Crystal, Space group, Case, Functional, Remark, Result
sodium lead sulfide (Na2Pb2S3), No. 12, under uniaxial strain of -0.75% in the [001] direction, r2SCAN meta-GGA, -, lattice constant a 14.04 angstrom; cell length b 4.311 angstrom; cell length c 7.040 angstrom; mass density 4.613 g cm⁻³; average nearest-neighbor distance ⟨d_NN⟩ 2.681 angstrom; shortest S–neighbor distance in the first coordination shell 2.666 angstrom
ordered Si0.25Ge0.75O2, No. 1, -, rigid-ion Morse (force field), -, volume 19.6 Å³/atom
Al3SbTe2, No. 71, -, OFR2, -, calculated band gap 0.00 eV
lithium bismuth sulfide (LiBiS2), No. 166, (0001) in-plane biaxial strain of -1.5%, SevenNet-0 (machine-learned potential), -, E(ε) − E(0) 2.690 meV per atom; direction-averaged in-plane stress σ_ip (positive for tension) -1.334 GPa
ZrSn2S5Se, No. 156, (0001) in-plane biaxial strain of +0.8%, rVV10, -, lowest ω_opt(Γ) (< 0 if imaginary) 21.82 1/cm
TaTiVN3, P-6, -, optB88-vdW, -, calculated band gap 0.00 eV
InAl4AsPSb3, Cm, -, GGA-PBEsol, doubtful, effective mass of electrons 0.32 m_e
Ra4S3O, No. 12, -, r2SCAN meta-GGA, -, lowest ω_opt(Γ) (< 0 if imaginary) -34.17 1/cm; mean electronic dielectric constant ε_∞ 4.515; long-wavelength index of refraction (isotropic average) 2.125